First-principles data

At the PET-OMAD-S+D3(BJ) (machine-learned potential) level, NaLiH2 (space group P4/mmm, No. 123) shows an arithmetic mean of the Voigt and Reuss shear moduli of 28.34 GPa, a Young's modulus E in the Hill approximation of 64.58 GPa, a C11 of 65.01 GPa, a C12 of 16.16 GPa, a C13 of 7.97 GPa and a C33 of 74.51 GPa.
According to optB88-vdW, graphite (C) (space group P6_3/mmc, No. 194) has an arithmetic mean of the Voigt and Reuss shear moduli of 119.0 GPa, a Young's modulus E in the Hill approximation of 288.2 GPa, a C11 of 1033 GPa, a C12 of 186.3 GPa, a C13 of -13.05 GPa and a C33 of 68.57 GPa. Measurements on it find a shear modulus of 9.7 GPa (graphite, polycrystal, 298 K, isotropic graphite, extrapolated to zero porosity), a Young's modulus of 1000 GPa (graphite, single crystal, whisker, tensile modulus along whisker axis), a C11 of 1060 GPa (graphite, single crystal, 293 K), a C12 of 180 GPa (graphite, 300 K), a C13 of 15 GPa (graphite, velocity of sound) and a C33 of 36.5 GPa (graphite, 298 K, highly ordered pyrolytic graphite, in air).
According to SevenNet-l3i5 (machine-learned potential), CoGe (space group Pm-3m, No. 221) has an arithmetic mean of the Voigt and Reuss shear moduli of 21.46 GPa, a Young's modulus E in the Hill approximation of 62.03 GPa, a C11 of 200.0 GPa, a C12 of 184.5 GPa, a C44 of 41.26 GPa and a Poisson's ratio (Voigt–Reuss–Hill average) of 0.446.
According to SevenNet-l3i5+D3(BJ) (machine-learned potential), Ba2Zr2Ti3O12 (space group R-3) has an arithmetic mean of the Voigt and Reuss shear moduli of 59.00 GPa, a Young's modulus E in the Hill approximation of 151.7 GPa, a C11 of 248.2 GPa, a C12 of 105.8 GPa, a C13 of 72.22 GPa and a C33 of 131.9 GPa.
According to MACE-MPA-0 (machine-learned potential), Pd3Ni5 (space group P2/m, No. 10) has an arithmetic mean of the Voigt and Reuss shear moduli of 77.28 GPa and a Young's modulus E in the Hill approximation of 203.4 GPa.
At the EAM (force field) level, NiAg (space group R-3m, No. 166) shows an arithmetic mean of the Voigt and Reuss shear moduli of 37.02 GPa, a Young's modulus E in the Hill approximation of 101.2 GPa, an energy relative to the P4/mmm phase of 11.53 meV/atom, a Poisson's ratio (Voigt–Reuss–Hill average) of 0.367, a longitudinal wave velocity of the polycrystalline aggregate of 4.309 km/s and a vt (polycrystal) of 1.974 km/s.
At the PBE+D3 level, BN (space group F-43m, No. 216) shows an arithmetic mean of the Voigt and Reuss shear moduli of 389.7 GPa, a Young's modulus E in the Hill approximation of 870.9 GPa, a C11 of 791.7 GPa, a C12 of 173.3 GPa and a C44 of 454.9 GPa. When it is measured, the shear modulus is 405 GPa (cubic (c-BN)), the Young's modulus is 890 GPa (cubic), the C11 is 820 GPa (cubic, 298 K), the C12 is 190 GPa (cubic (c-BN)) and the C44 is 480 GPa (cubic).
At the PET-OMat-S (machine-learned potential) level, HfWN2 (space group P3m1, No. 156) shows an arithmetic mean of the Voigt and Reuss shear moduli of 34.78 GPa, a Young's modulus E in the Hill approximation of 98.82 GPa, a C11 of 228.4 GPa, a C12 of 159.2 GPa, a C13 of 199.8 GPa and a C33 of 415.9 GPa.
According to GGA-PBE, Li2S (space group P6_3/mmc, No. 194) has an arithmetic mean of the Voigt and Reuss shear moduli of 16.36 GPa, a Young's modulus E in the Hill approximation of 43.22 GPa, a Poisson's ratio (Voigt–Reuss–Hill average) of 0.321, a longitudinal wave velocity of the polycrystalline aggregate of 5.879 km/s and a vt (polycrystal) of 3.018 km/s.
According to PET-OMat-S (machine-learned potential), Al2AsSb (space group R3m) has an arithmetic mean of the Voigt and Reuss shear moduli of 32.46 GPa, a Young's modulus E in the Hill approximation of 81.82 GPa, a C11 of 104.7 GPa, a C12 of 34.61 GPa, a C13 of 29.56 GPa and a C33 of 115.1 GPa.
According to PET-OMat-S (machine-learned potential), Cu3Ge (space group Pm-3m, No. 221) has an arithmetic mean of the Voigt and Reuss shear moduli of 28.17 GPa, a Young's modulus E in the Hill approximation of 78.06 GPa, a C11 of 140.6 GPa, a C12 of 100.4 GPa, a C44 of 35.31 GPa and a Poisson's ratio (Voigt–Reuss–Hill average) of 0.386.
At the PET-OMAD-S (machine-learned potential) level, Pd2InGe (space group Pmn21) shows an arithmetic mean of the Voigt and Reuss shear moduli of 37.50 GPa, a Young's modulus E in the Hill approximation of 101.9 GPa, a Poisson's ratio (Voigt–Reuss–Hill average) of 0.359, a longitudinal wave velocity of the polycrystalline aggregate of 4.185 km/s, a vt (polycrystal) of 1.964 km/s and a Debye temperature from elastic wave velocities of 255.5 K.
At the SevenNet-l3i5 (machine-learned potential) level, GaAl2B3N6 (space group P3m1, No. 156) shows an arithmetic mean of the Voigt and Reuss shear moduli of 66.64 GPa, a Young's modulus E in the Hill approximation of 181.8 GPa, a C11 of 296.3 GPa, a C12 of 238.3 GPa, a C13 of 106.6 GPa and a C33 of 521.2 GPa.
At the SevenNet-0 (machine-learned potential) level, TiTaW2Mo4 (space group R-3m) shows an arithmetic mean of the Voigt and Reuss shear moduli of 46.90 GPa, a Young's modulus E in the Hill approximation of 132.4 GPa, a C11 of 307.4 GPa, a C12 of 216.8 GPa, a C13 of 216.2 GPa and a C33 of 322.2 GPa.
According to rev-vdW-DF2, LaIn3 (space group Pm-3m, No. 221) has an arithmetic mean of the Voigt and Reuss shear moduli of 28.60 GPa, a Young's modulus E in the Hill approximation of 72.57 GPa, a C11 of 86.68 GPa, a C12 of 35.07 GPa, a C44 of 30.63 GPa and a Poisson's ratio (Voigt–Reuss–Hill average) of 0.269.
At the GGA-PBE level, ScGa2AlO6 (space group R-3, No. 148) (R-3 order with 100% unlike pairs) shows an arithmetic mean of the Voigt and Reuss shear moduli of 83.05 GPa, a Young's modulus E in the Hill approximation of 218.1 GPa, a highest Gamma-point phonon wavenumber of the calculated cell of 698.6 cm⁻¹ and a relative energy vs. R3 ordering of 11.32 meV/atom.